DFT results

| crystal | case | theory | remark | result |
|---|---|---|---|---|
| reduced-density amorphous InGaZnO4 (ρ = 5.24 g cm⁻³) | Ga atom (bonded to 4 O; 3.37 Å from the defect) at an O vacancy (charge 0; the missing O was bonded to 2 In and 2 Zn; nearest metals In at 1.7 Å, Zn at 1.9 Å, In at 2.1 Å, Zn at 2.1 Å and Ga at 3.4 Å) | DFT-r2SCAN | such values missed their lab check; a learned potential made the glass | quadrupole coupling C_Q of ⁷¹Ga 23.5 MHz; field-gradient asymmetry η 0.13 |
| a-In–Ga–Zn–O with cation ratio In:Ga:Zn = 1:2:1 | Ga atom (bonded to 4 O at 1.81 to 1.92 Å), quenched structure 1, no defects | HSE06 on r2SCAN geometries | such values missed their lab check; a learned potential made the glass; the sign means little, as η is near 1 | quadrupole coupling C_Q of ⁷¹Ga 21.2 MHz |